Calculated properties

According to GGA-PBEsol, UGeSe in I4/mmm has a net moment of 0.60 μB/atom.